First-principles data

A 2D slab of SnGeSe$_2$ (space group Pmc2$_1$) (3-layer) was studied in SCAN (remark: doubtful), where its valence band maximum below the vacuum level equals 4.97 eV.
Within DFT-PBE, the (100) face of sodium tellurate(IV) (space group Pma2) (10.6 Å slab) is found to have a valence band maximum below the vacuum level of 4.15 eV.
Experiment gives the (110) surface of GaAs (F-43m) an ionisation energy of 5.4 eV (single crystal, (110) face, cleaved surface, photoelectric yield spectra). Within PBE+D3(BJ), the (110) surface of zinc-blende GaAs (space group F-43m) (12.1 Å film) is found to have a valence band maximum below the vacuum level of 4.88 eV.
The (010) face of indium gallium aluminum arsenide (InGa$_2$Al$_3$As$_6$) (space group Cm) (18.3 Å slab) was studied in HSE06@PBE, where its valence band maximum below the vacuum level equals 5.48 eV.
The (11$\bar{2}$0) face of strontium magnesium nitride (SrMg$_2$N$_2$) (space group P$\bar{3}$m1) (3.6 Å slab) was studied in DFT-PBE, where its valence band maximum below the vacuum level equals 3.13 eV.
A 2D slab of CuSb$_4$AlTe$_8$ (space group C2/m) (1-layer slab) was studied in rev-vdW-DF2, where its valence band maximum below the vacuum level equals 3.66 eV.
Within SCAN, a 2D slab of W$_3$Se$_5$S (remark: doubtful) is found to have a valence band maximum below the vacuum level of 5.49 eV.
The (10$\bar{1}$0) face of magnesium zinc oxide (Mg$_2$ZnO$_3$) (space group P$\bar{3}$m1) (10.4 Å slab) was studied in SCAN, where its valence band maximum below the vacuum level equals 4.04 eV.
The (0001) face of β-trisilicon tetranitride (space group P6$_3$/m) (5.8 Å slab) was studied in DFT-r2SCAN, where its valence band maximum below the vacuum level equals 6.35 eV.
The (001) face of elemental silicon (space group Ia$\bar{3}$) (10.0-Å-thick slab passivated with hydrogen) was studied in DFT-r2SCAN, where its valence band maximum below the vacuum level equals 4.43 eV.
Within HSE03, a sheet of Bi3SbTe6 (remark: doubtful) is found to have a valence band maximum below the vacuum level of 5.43 eV.
The (10$\bar{1}$0) face of indium gallium phosphide (In$_5$GaP$_6$) (space group P31m) (6.2 Å slab) was studied in PW91, where its valence band maximum below the vacuum level equals 5.47 eV.
Experimentally, AlAs (F-43m) has an ionisation energy of 6 eV. Within PBE0@PBE, the (11$\bar{2}$0) face of WZ aluminium arsenide (10.0 Å slab) is found to have a valence band maximum below the vacuum level of 6.22 eV.
Within r2SCAN+D3(BJ), the (001) face of diamond-cubic germanium (space group Fd$\bar{3}$m) (17.1-Å-thick slab passivated with hydrogen) is found to have a valence band maximum below the vacuum level of 4.58 eV.
Within r2SCAN+rVV10, the (11$\bar{2}$0) face of indium gallium aluminum antimonide (InGa$_2$AlSb$_4$) (space group R3m) (4.4 Å slab) is found to have a valence band maximum below the vacuum level of 5.14 eV.
The (11$\bar{2}$0) face of magnesium beryllium cadmium telluride (Mg$_2$BeCd$_2$Te$_5$) (space group R3m) (9.0 Å slab) was studied in DFT-PBE, where its valence band maximum below the vacuum level equals 5.54 eV.